{"compound": "NaLuSi", "space_group": "F-43m", "method": "DFT (r2SCAN)", "net magnetic moment μ [μ_B/atom]": 0.00}